crystal, space group, case, functional, remark, valence band maximum below the vacuum level [eV], experiment
Sn₂MgO₅, "Cmcm, #63", "(001) face, 5.1 Å thick layer", PBE+D3(BJ), -, 5.69, -
TaC, F-43m, "(110) surface, 6.8 Å film", rev-vdW-DF2, -, 4.52, -
Mg₃P₂, "P-3m1, #164", "(11-20) face, 8.3 Å thick layer", PBE, -, 4.35, -
AlN, -, "(001) film, about 8 Å thick", revPBE, -, 4.76, -
AlGaN2, P-4m2, "(100) surface, 7.9 Å film", PBE0, -, 6.62, -
diamond cubic Si, -, "(110) face, H-terminated 9.6 Å slab", HSE06@PBE, -, 5.06, -
LiI, Fm-3m, "(110) surface, 12.8 Å film", r²SCAN+D3(BJ), -, 6.22, LiI (Fm-3m): ionisation energy = 7.3 eV (photoemission threshold)
ReSSe, "P-1, #2", "two-dimensional crystal, number of layers: 1", PBE+D3(BJ), -, 5.29, -
ordered In₀.₅Ga₀.₅Sb, "P3m1, #156", "(11-20) face, 8.9 Å thick layer", PBEsol, -, 4.80, -
MgI₂O₆, "P3, #143", "two-dimensional crystal, number of layers: 1", LDA, doubtful, 9.14, -
B₄N₃P, "P3m1, #156", "(11-20) face, 5.4 Å thick layer", LDA, -, 5.24, -
ReAgO₄ scheelite, -, "(001) face, 11.6 Å thick layer", HSEsol, -, 8.68, -
TiSSe, "R3m, #160", "two-dimensional crystal, number of layers: 1", PBE+D3(BJ), -, 6.17, -
BN, "P-6m2, #187", "two-dimensional crystal, 4-layer stack", LDA, doubtful, 6.22, -
MgLiN, -, "film, in (101) orientation,, ~12 Å thick, outermost Li replaced by Cu", HSE06, -, 4.23, -
HgCdSTe, "R3m, #160", "(11-20) face, 8.7 Å thick layer", r2SCAN, -, 5.59, -
GeSiCSn, "R3m, #160", "(11-20) face, 3.8 Å thick layer", PBE, -, 4.86, -
Al5PAs4, Imm2, "(100) surface, 8.0 Å film", HSE06+D3(BJ), -, 5.93, -
h-ScN, P63/mmc, "(11-20) surface, 9.2 Å film", PBE, -, 3.08, -
InGaPSb, R3m, "(11-20) surface, 4.3 Å film", PBEsol, -, 5.15, -
NaLaO2, I41/amd, "(110) surface, 10.2 Å film", PBE+D3, -, 3.45, -
In₆Te₃SeS₂, -, two-dimensional crystal, LAK, doubtful, 5.87, -
MoO3-II, P21/m, "sheet, 1 layer", HSE06@PBE, -, 9.57, MoO3 (Pnma): ionisation energy = 9.5 eV
stishovite (SiO2), P42/mnm, "(001) surface, 5.4 Å film", PBE, -, 7.94, SiO2 (amorphous): ionisation energy = 9.4 eV